DFT results

Within PBE+D3, a 2D slab of InGaSe₂ (No. 156) (1L) (remark: doubtful) is found to have an IP of 6.10 eV.
The (112̄0) facet of AlBN₂ (No. 156) (film thickness 8.6 Å) was studied in PBEsol, where its IP equals 5.16 eV.
The (112̄0) facet of CdZnSeTe (No. 160) (film thickness 4.3 Å) was studied in r2SCAN, where its IP equals 5.81 eV.
The (010) facet of AgCuS (silver copper sulfide) (No. 63) (film thickness 13.5 Å) was studied in revPBE+D3(BJ), where its IP equals 4.67 eV.
The (101̄0) facet of LiCl (lithium chloride) (No. 186) (film thickness 13.6 Å) was studied in r2SCAN, where its IP equals 7.83 eV.
Within LDA, a sheet of PbSe (Cmcm) (2 layers) is found to have an IP of 4.72 eV.
Within SCAN, the (112̄0) facet of Ga₂AlPAs₂ (No. 156) (film thickness 8.0 Å) is found to have an IP of 5.48 eV.
The (001) surface of LiAlO2 (P41212) (4.7 Å film) was studied in HSE06@PBE, where its IP equals 7.37 eV.
The (010) facet of InAl₃As₄ (No. 8) (film thickness 8.2 Å) was studied in HSE06@PBE, where its IP equals 5.65 eV.
The (0001) facet of ilmenite magnesium metatitanate (film thickness 9.2 Å) was studied in PBE, where its IP equals 5.92 eV.
A 2D slab of Ge₂AsP was studied in PBE0@PBE, where its IP equals 6.10 eV.
The (0001) facet of corundum-type indium(III) oxide (No. 167) (film thickness 7.4 Å) was studied in HSE06@PBE, where its IP equals 7.63 eV. In the lab, In2O3 (Ia-3) shows an ionisation energy of 8.15 eV.
A 2D slab of Sb₂STe₂ was studied in revPBE (remark: doubtful), where its IP equals 5.61 eV.
Within AM05, the (101̄0) facet of wurtzite cadmium telluride (No. 186) (film thickness 4.0 Å) is found to have an IP of 5.39 eV. In the lab, CdTe (phase not stated) shows an ionisation energy of 5.78 eV (photothreshold).
Within PBE, the (112̄0) facet of CuNbO₃ (No. 167) (film thickness 7.7 Å) is found to have an IP of 5.62 eV.
Within HSE06, the (112̄0) facet of SrCeO₃ (strontium cerate) (No. 156) (film thickness 3.8 Å) is found to have an IP of 5.34 eV.